DFT results

Q: What does PBEsol on HSE06 geometries give for the Mg_Si–P_Si center in 4H-silicon carbide (4H polytype, charge 0, spin 1/2, on the quasi-cubic site of Si and the quasi-cubic site of Si, about C1 symmetry, nucleus: Si with 4 C at 1.85 to 1.91 Å, 1.85 Å from the atom with the most spin) (remark: the isotropic part lacks core polarization)?
A: The A_iso(²⁹Si) is 17.3 MHz and the ²⁹Si dipolar hyperfine coupling T (A∥ = a_iso + 2T) is 0.22 MHz.